Simulation summary

compound, symmetry, theory, compression modulus [GPa]
cubic Li3Bi, -, SevenNet-0 (machine-learned potential), 29
Na2TaNbO6, "P4/mmm, tetragonal", GGA-PBE, 188
ZrTiGe2, "P4/mmm, tetragonal", GGA-PBE, 108
MgHg7O8, "P3m1, trigonal", SevenNet-0 (machine-learned potential), 83